Computed values

DFT-HSE06 predicts that Ag2CdSiS4 (space group I-42m) has an atomic volume of 22.5 Å³/atom. r2SCAN+D3(BJ)+SOC gives La4Y4Bi3Sb (space group I4mm) an atomic volume of 31.8 Å³/atom. PET-OMat-S (machine-learned potential) predicts that Nb2MoZn (space group P4/mmm) has an atomic volume of 16.7 Å³/atom. DFT-PBEsol predicts that CuNi5Ag6Al4 (space group Fmm2) has an atomic volume of 13.7 Å³/atom.